Compound, Space group, Case, Functional, Result
Sr2TaNbO6, P4/mmm, -, DFT (r2SCAN), electronic DOS in a window of about ±0.4 eV centered on the Fermi energy 0.227 states/eV per atom
Hf3Ge2, P4/mbm, "beryllium on the germanium site, on 1 of 12 sublattice sites", hybrid DFT (HSE06), electronic DOS in a window of about ±0.4 eV centered on the Fermi energy 0.526 states/eV per atom
NbFe2In (1 1 0), Fm-3m, 8.6 Å thick film, DFT (PBEsol), specific surface energy 2.19 J m-2
Mg4Se3O, Pm-3m, -, hybrid DFT (HSE06), volume per atom 18.0 Å^3/atom